Formula	Symmetry	Theory	Remark	net spin moment [μ_B/atom]
RbCr4O8	I4/m	r2SCAN+U	-	0.69
yttrium iridium germanide Y3Ir4Ge13	Pm-3n	r²SCAN	-	0.00
manganese iron silicide MnFe3Si4	R3	r²SCAN	-	0.65
clinopyroxene FeCaSi2O6	-	r2SCAN+U	-	0.00
platinum copper boride Pt9Cu3B5	P-62m	r²SCAN	-	0.00
Bi3Ir3O11	Pn-3	r²SCAN	the magnetic order is undecided	0.00
Ba3P2Se4O4	P-1	r²SCAN	-	0.00
defect chalcopyrite cadmium gallium telluride	-	r2SCAN+rVV10	-	0.00
double perovskite strontium yttrium tantalate	-	r²SCAN	-	0.00
B1 sodium hydride	-	r²SCAN	-	0.00
perovskite holmium chromite	-	r²SCAN	4f moments left out	0.00
Hf4NiGa	P4/mcc	r²SCAN	the magnetic order is undecided	0.09
Li8Sb2Te	I4/mmm	r²SCAN	-	0.00
ilmenite cadmium titanate	R-3	r²SCAN	-	0.00
Nb2BS	P63/mmc	r²SCAN	-	0.00
thallium zinc fluoride TlZnF3	Pm-3m	r²SCAN	-	0.00